Computed values

the junction between InGaSb (25% In) and AlGaSb (6.25% Al), coherently strained to (001)-oriented In0.125Al0.875Sb was studied in HSE06 + SOC, where its electron barrier from the first layer into the second equals 0.109 eV, its hole barrier from the first layer into the second equals -0.00616 eV, its theoretical first layer's gap equals 0.323 eV and its theoretical second layer's gap equals 0.426 eV.
Within r2SCAN+rVV10, I4/mmm Rb2CaH4(001) on Pnma Sr3SiO(010) is found to have a work of separation of 0.500 J/m², a shortest distance across of 2.49 Å and an interface dipole of -1.01 eV.
the double perovskite Ca3WO6(001)/trigonal MgBe2N2(10-11) heterojunction was studied in r2SCAN+rVV10 with HSE06 band edges, where its valence offset (film less substrate) equals -2.04 eV and its conduction offset (film less substrate) equals -2.85 eV.
Within r2SCAN+rVV10 with HSE06 band edges, I-42d CaGeN2(110) on I41/a CaZnF4(001) is found to have a valence offset (film less substrate) of 4.17 eV and a conduction offset (film less substrate) of 0.359 eV.